First-principles data

DFT (PBEsol) run on W self-diffusion along the Σ13 (510)[001] symmetric tilt grain boundary in bcc W (remark: the same calculation in r2SCAN missed its lab check; a lower path may exist) finished: Em^vac along [001] for W = 1.22 eV, Em^vac along [1-50] for W = 3.19 eV, migration energy of the W self-interstitial atom (SIA) in the [001] direction = 0.91 eV